Computed values

Crystal  Space group  Functional  Result
Cs7NbBi4  Pmn21  r2SCAN meta-GGA  ρ 5.09 g/cc; E_hull (compound itself excluded from the hull) 36 meV atom⁻¹; atomization energy per atom 2.15 eV/atom
TiVSi4  F222, No. 22  DFT (PBEsol)  ρ 4.47 g/cc; E_hull (compound itself excluded from the hull) 14 meV atom⁻¹; D(EF) 0.32 per eV per atom